Calculated properties

Mo₃Al [Pm3̄n], Mn(Mo) / r²SCAN / Bader charge of Mn 0.04 e / magnetic moment of Mn 2.82 μB / relaxation volume -1.8 Å³ / shortest Mn-Mo distance 2.48 Å / shortest Mn-Al distance 2.73 Å
Pd₂Si [P6̄2m], manganese diffusion by exchange with a vacancy, Pd-site substitutional–vacancy pair, vacancy also on the Pd site / r²SCAN / Bader charge of Mn (in the lowest state) 0.94 e / magnetic moment of Mn (in the lowest state) 4.05 μB / relaxation volume (in the lowest state) -5.1 Å³ / shortest Mn-Pd distance (in the lowest state) 2.76 Å / shortest Mn-Si distance (in the lowest state) 2.76 Å
ZrC [Fm3̄m], Mnᵢ / r²SCAN / Bader charge of Mn 0.67 e / magnetic moment of Mn 2.46 μB / relaxation volume 18.1 Å³ / shortest Mn-C distance 1.97 Å / shortest Mn-Zr distance 2.38 Å
Re [P6₃/mmc], Mn substituting for Re at the I2 intrinsic stacking fault on (0001) / r²SCAN / Bader charge of Mn (on the site nearest the fault plane) 0.54 e / distance from Mn to its nearest atom (on the site nearest the fault plane) 2.726 Å / Bader charge of Mn (far from the fault) 0.54 e / distance from Mn to its nearest atom (far from the fault) 2.726 Å / relaxation volume (far from the fault) -1.6 Å³